Computed values

Zn2Cu8Mg (#71) by r²SCAN => interband ε2 (0.5 eV) 134, interband ε2 (0.75 eV) 57, interband ε2 (1 eV) 28, interband ε2 (1.25 eV) 15, interband ε2 (1.5 eV) 8.1, interband ε2 (2 eV) 4.4